DFT results

* CoIn6 (space group P4/mmm): DFT-PBEsol density of states within about 0.4 eV of the Fermi level 0.611 states/eV per atom
* SrBiSe2F (space group P4/nmm), sheet, 2 layers: HSE06+D3 calculated band gap 0.7 eV
* Mg6CuGa2 (space group P-62m), neutral Ga-on-Mg antisite (12-fold site), 27-atom cell, from the pure elements: DFT-HSE06 (remark: doubtful: it includes the strain energy of another functional's geometry) formation energy -0.1 eV
* LT-HfMo₂O₈: TM (remark: doubtful: it includes the strain energy of another functional's geometry) formation energy -2.4 eV per atom
* Ti₅Ge (space group C2/m), Sc_Ti defect (site 1 of 3), 1 out of 30: DFT-HSE06 density of states within about 0.4 eV of the Fermi level 0.687 states/eV per atom
* rhombohedral As₂Te₃, Si_As defect, 1 out of 14: r²SCAN+D4 (remark: doubtful: it includes the strain energy of another functional's geometry) substitution energy 0.3 eV
* BaPtSn₃ (space group I4mm), As_Sn defect (8-fold site), 1 out of 15: DFT-PBEsol substitution energy 0.2 eV
* NiAuIn4 (space group P4/mmm): DFT-HSE06 calculated band gap 0.0 eV
* Mg4La2IrRh (space group Amm2), (010) surface, 10.4 Å film: DFT-HSE06 calculated band gap 0.0 eV
* Y₃Au₂Ga (space group P4/mmm): OFR2 density of states within about 0.4 eV of the Fermi level 0.612 states/eV per atom
* ordered Zn₂Si₀.₅Ge₀.₅Se₄ (space group I4̄): DFT-HSE06 volume 24 Å³ per atom
* Ru2CuAl3 (space group Cmmm), (010) surface, 6.2 Å film: DFT-HSE06 density of states within about 0.2 eV of the Fermi level 0.339 states/eV per atom
* Cd4ZnSTe4 (space group Cm), Bi substituting for Te (site 2 of 4), 1 in 12: DFT-PBEsol substitution energy 1.8 eV
* HfPo (112̄0) surface (space group P6₃/mmc), film thickness 9.3 Å: DFT-PBEsol work function 3.7 eV
* In7P2As2Sb3 (space group P1), neutral In vacancy (site 1 of 7), 28-atom cell, from the pure elements: MS-B86bl (remark: doubtful: it includes the strain energy of another functional's geometry) formation energy 2.9 eV
* Pd₂AuCu₂ (space group C2/m): DFT-HSE06 density of states within about 0.2 eV of the Fermi level 0.224 states/eV per atom
* ordered Cd₀.₅Hg₀.₅Se₀.₂₅Te₀.₇₅ (space group Pmm2), V_Te⁰ defect (site 2 of 2), 32-atom supercell: DFT-HSE06 mean outward shift of the defect site's first shell of neighbours -0.095 Å, largest shift of a host atom 0.996 Å
* ordered Mg₀.₂₅Cd₀.₂₅Zn₀.₅O (space group I4̄), V_Mg⁰ defect, 32-atom supercell, elemental reference states: DFT-PBEsol formation energy 8.0 eV
* TiPt₉Cu₂ (space group P4/mmm), V_Cu⁰ defect, 48-atom supercell, elemental reference states: MACE-MPA-0 (machine-learned potential) formation energy 1.1 eV
* Zr₃RhN (space group Cmcm): PET-MAD-S 1.6 (machine-learned potential) volume 17 Å³ per atom
* YSc₂Te₄, thin (001)-oriented layer, about 13 Å thick, orientation given in the ordered crystal's axes, with sulfur in place of the outermost tellurium: DFT-HSE06 density of states within about 0.2 eV of the Fermi level 0.482 states/eV per atom
* FrLi3S2 (space group P-3m1): DFT-HSE06 calculated band gap 3.6 eV
* LaSc2Al2 (space group P4/mbm), (100) surface, 8.5 Å film: HISS+SOC work function 4.0 eV
* Y8Si3PTe4 (space group R-3m), neutral Si interstitial, 32-atom cell, from the pure elements: mBEEF (remark: doubtful: it includes the strain energy of another functional's geometry) formation energy 2.7 eV